Crystal & Case & Method & Remark & Hirshfeld spin density on the SiH₃ group \\
\hline
gaseous Si2H5(NiPr2)⁻ & doublet, anion of: (diisopropylamino)disilane & ωB97X-D3(BJ) & the ion is at best metastable & 0.50 \\